Computed values

gaseous [CuH]2 (name: copper monohydride dimer) was studied in r2SCAN-D4//ωB97X-D3(BJ) (remark: not checked against measurements; the double hybrid and the other functionals disagree), where its vertical ionization energy equals 8.32 eV.
gaseous SiH3(OH) (name: silanol) was studied in ωB97M-V//ωB97X-D3(BJ) (remark: not checked against measurements), where its vertical ionization energy equals 11.46 eV and its adiabatic ionization energy equals 10.83 eV.
gaseous SiHF3 (name: trifluorosilane) was studied in CCSD(T)//ωB97X-D3(BJ), where its vertical ionization energy equals 14.59 eV and its adiabatic ionization energy equals 12.94 eV.
Within ωB97M-V//ωB97X-D3(BJ), gaseous Mg(EtCp)2 (name: bis(ethylcyclopentadienyl)magnesium) (remark: not checked against measurements) is found to have a vertical ionization energy of 7.82 eV and an adiabatic ionization energy of 7.56 eV.
Within CCSD(T)//ωB97X-D3(BJ), gaseous SiH3(SiMe3) (name: (trimethylsilyl)silane) is found to have a vertical ionization energy of 9.61 eV and an adiabatic ionization energy of 8.63 eV.
gaseous Ge(OEt)2 (name: diethoxogermanium) was studied in ωB97M-V//ωB97X-D3(BJ) (remark: not checked against measurements), where its vertical ionization energy equals 9.55 eV, its IE_ad (rearranged cation structure) equals 8.55 eV, its electron affinity (adiabatic) equals 0.23 eV and its VDE (anion) equals 0.76 eV.
Within PBE0-D3(BJ)//ωB97X-D3(BJ), gaseous AlMe(NMe3) (name: methyl(trimethylamine)aluminium) (remark: not checked against measurements) is found to have a vertical ionization energy of 6.19 eV and an adiabatic ionization energy of 5.83 eV.
gaseous ZnCl(hfac) (name: chloro(hexafluoroacetylacetonato)zinc) was studied in B2GP-PLYP-D3(BJ)//ωB97X-D3(BJ) (remark: not checked against measurements), where its vertical ionization energy equals 10.63 eV, its adiabatic ionization energy equals 10.13 eV, its vertical electron affinity equals 1.63 eV, its electron affinity (adiabatic) equals 2.17 eV and its VDE (anion) equals 2.58 eV.
Within CCSD(T)//ωB97X-D3(BJ), gaseous GeF (name: fluorogermylidyne radical) (remark: not checked against measurements) is found to have a vertical ionization energy of 7.61 eV, an adiabatic ionization energy of 7.50 eV, a vertical electron affinity of 0.90 eV, an electron affinity (adiabatic) of 0.97 eV and a VDE (anion) of 1.07 eV.
Within CCSD(T)//ωB97X-D3(BJ), gaseous W(NH2)2 (name: diamidotungsten) (remark: not checked against measurements; a ground state's spin is unsure) is found to have a vertical ionization energy of 7.45 eV, an adiabatic ionization energy of 6.54 eV, a vertical electron affinity of 0.73 eV and an electron affinity (adiabatic) of 0.84 eV.
Within r2SCAN-D4//ωB97X-D3(BJ), gaseous SiMe2(NH2)2 (name: diaminodimethylsilane) (remark: not checked against measurements) is found to have a vertical ionization energy of 8.55 eV and an adiabatic ionization energy of 8.06 eV.
Within ωB97M-V//ωB97X-D3(BJ), gaseous LaI3 (name: lanthanum triiodide) is found to have a vertical ionization energy of 9.59 eV.
gaseous C2H6 (name: ethane) was studied in PBE0-D3(BJ)//ωB97X-D3(BJ), where its vertical ionization energy equals 12.20 eV and its adiabatic ionization energy equals 11.20 eV.
Within B2GP-PLYP-D3(BJ)//ωB97X-D3(BJ), gaseous CuCl(PH3) (name: chloro(phosphine)copper) (remark: not checked against measurements) is found to have a vertical ionization energy of 9.36 eV, an electron affinity (adiabatic) of 0.03 eV and a VDE (anion) of 0.61 eV.
Within PBE0-D3(BJ)//ωB97X-D3(BJ), gaseous GeMe(OH)3 (name: trihydroxy(methyl)germane) (remark: not checked against measurements) is found to have a vertical ionization energy of 10.60 eV and an adiabatic ionization energy of 10.02 eV.
gaseous AsO2Cl (name: chlorodioxoarsenic) was studied in ωB97M-V//ωB97X-D3(BJ) (remark: not checked against measurements), where its vertical ionization energy equals 12.08 eV, its adiabatic ionization energy equals 11.52 eV, its vertical electron affinity equals 1.40 eV, its electron affinity (adiabatic) equals 3.05 eV and its VDE (anion) equals 4.15 eV.
Within r2SCAN-D4//ωB97X-D3(BJ), gaseous RuF2(CO) (name: carbonyldifluororuthenium) (remark: not checked against measurements) is found to have a vertical ionization energy of 9.65 eV, an adiabatic ionization energy of 9.33 eV, a vertical electron affinity of 2.49 eV, an electron affinity (adiabatic) of 2.75 eV and a VDE (anion) of 2.88 eV.
Within PBE0-D3(BJ)//ωB97X-D3(BJ), gaseous Cu(dmap)2 (name: bis(1-dimethylamino-2-propoxo)copper) (remark: not checked against measurements) is found to have a vertical ionization energy of 6.85 eV, an adiabatic ionization energy of 6.48 eV and an adiabatic EA (anion rearranges during geometry optimization) of 0.79 eV.
gaseous ZrCl3 (name: zirconium trichloride) was studied in CCSD(T)//ωB97X-D3(BJ), where its vertical ionization energy equals 8.08 eV.
gaseous SnMe2(NMe2) (name: (dimethylamido)dimethyltin) was studied in B2GP-PLYP-D3(BJ)//ωB97X-D3(BJ) (remark: not checked against measurements), where its vertical ionization energy equals 6.62 eV, its adiabatic ionization energy equals 5.94 eV, its vertical electron affinity equals 1.05 eV, its electron affinity (adiabatic) equals 1.68 eV and its VDE (anion) equals 2.34 eV.
gaseous YCl3(NH3) (name: amminetrichloroyttrium) was studied in PBE0-D3(BJ)//ωB97X-D3(BJ) (remark: not checked against measurements), where its vertical ionization energy equals 10.39 eV, its adiabatic ionization energy equals 9.84 eV, its vertical electron affinity equals 0.43 eV, its electron affinity (adiabatic) equals 0.62 eV and its VDE (anion) equals 1.29 eV.
Within CCSD(T)//ωB97X-D3(BJ), gaseous ZrHF2 (name: difluorohydridozirconium) (remark: not checked against measurements) is found to have a vertical ionization energy of 8.08 eV, an adiabatic ionization energy of 7.72 eV, a vertical electron affinity of 0.89 eV, an electron affinity (adiabatic) of 0.93 eV and a VDE (anion) of 0.98 eV.
Within r2SCAN-D4//ωB97X-D3(BJ), gaseous NBr3 (name: nitrogen tribromide) (remark: this method's mean absolute error is over its lab check's limit) is found to have a vertical ionization energy of 9.47 eV.
Within ωB97M-V//ωB97X-D3(BJ), gaseous TaMe2 (name: dimethyltantalum) (remark: not checked against measurements) is found to have a vertical ionization energy of 6.80 eV, an adiabatic ionization energy of 6.65 eV and a vertical electron affinity of 0.33 eV.